At the r2SCAN+D3(BJ)-ATM level, LaScTaNbO8 [Cm] (1 + 1 superlattice) (remark: doubtful) shows an effective mass of electrons of 1.60 m_e.
When MgCuSn (F-43m) is measured, a = 6.262 Å (MgAgAs type). According to r2SCAN, MgCuSn [F-43m] has a lattice parameter a of 6.176 angstrom, a ρ_calc of 5.823 g/cm^3, an average nearest-neighbour interatomic distance of 2.674 angstrom and a mean Sn–neighbor distance (4 nearest neighbors) of 2.674 angstrom.
At the HSE06@PBE level, a free-standing 2D crystal of Sb2SeTe2 (two monolayers in the same orientation, tellurium above selenium) shows a calculated bandgap energy of 0.7 eV.
At the PBEsol level, Al2LaSbO6 [P4/mmm] (1/1 SL) shows an effective mass of electrons of 0.40 m_e.
At the PBEsol level, NaLaSn2O6 [P4/mmm] shows an effective mass of electrons of 0.22 m_e.
According to revPBE, CdMgZn2S4 [P3m1] has an effective mass of electrons of 0.18 m_e.
At the PBEsol level, VNbO4 [I-4m2] shows a density of states within about 0.4 eV of the Fermi energy of 0.525 states/eV per atom, a spin polarization near the Fermi level of 86.68 % and a maximum site-projected spin moment of 1.647 μB.
At the HSE06@PBE level, a free-standing 2D crystal of SnSe2 (tin diselenide) (two monolayers in the same orientation, selenium above tin) shows a CBM depth below vacuum of 5.2 eV.
According to r2SCAN, a free-standing 2D crystal of WSeTe (two monolayers in the same orientation, tellurium above selenium) (remark: doubtful) has a CBM depth below vacuum of 4.6 eV.
According to PBE, PtRuNi2Si2Ge2 [P1] (2/2 SL) has a mean Ge–neighbor distance (8 nearest neighbors) of 2.609 angstrom.
At the LDA level, a free-standing 2D crystal of WSTe (double layer, interlayer rotation 180°, S at the Te top site) shows a binding energy per unit area between the two layers of 0.178 J m-2.
At the rev-vdW-DF2 level, a free-standing 2D crystal of GaSe (gallium selenide) (180°-twisted bilayer with Se in the hollow position) shows a CBM depth below vacuum of 4.3 eV.
At the LDA level, MgCdZn2O4 [P-4m2] (1/1 SL) shows a hole eff. mass (directional harmonic avg.) of 0.520 m_e, a shear modulus (VRH average) of 32.21 GPa, a Young's modulus (Voigt–Reuss–Hill average) of 89.83 GPa, an elastic tensor component C11 of 205.3 GPa, an elastic tensor component C12 of 86.86 GPa and an elastic tensor component C13 of 132.1 GPa.
At the PBE level, K2SeBr6 (potassium hexabromoselenate) [Fm-3m] shows an effective mass of electrons of 0.39 m_e.
At the PBE0 level, CsTaSe3 [P6_3mc] shows a calculated bandgap energy of 1.4 eV.
When HfN (Fm-3m) is measured, the bulk modulus is 306 GPa (rock salt, from single-crystal elastic constants). At the r2SCAN level, rock salt hafnium nitride shows a compression modulus of 284 GPa.
According to PBE+D3(BJ), Al2AsPS4Se4 [P2] (1/1 SL) has an E_f of -0.4 eV atom⁻¹.
At the WC level, IrCoSi2 [Pmc2_1] shows a density of states within about 0.4 eV of the Fermi energy of 0.425 states/eV per atom.
At the GLLB-SC level, AlGaN2 [Pmn21] (2 + 2 superlattice) shows a calculated bandgap energy of 4.2 eV.
At the PBE+D3(BJ) level, a free-standing 2D crystal of BiSbSeTe2 (parallel-stacked bilayer, Te on top of Te) shows a binding energy per unit area between the two layers of 0.242 J m-2.
According to PBE, MgCdZn2S3Te [Pmm2] (3/3 SL) has an E_f of -0.8 eV atom⁻¹.
At the HSE06@PBE level, a free-standing 2D crystal of WTe2 (tungsten ditelluride) (double layer, interlayer rotation 180°, Te at the W top site) shows a calculated direct gap E_g,dir of 1.466 eV.
According to HSE06@PBE, Rb4KNaAu2O2 [P4/mmm] (1/1 SL) has a calculated bandgap energy of 1.7 eV.
At the vdW-DF-cx level, HfZrTi2N2 [Pm] (1/1 SL) shows a density of states within about 0.4 eV of the Fermi energy of 0.512 states/eV per atom.